DFT results

Task: estimate the r²SCAN result for Fe₇Al [Im3̄m].
Answer: V/N 12 A^3/atom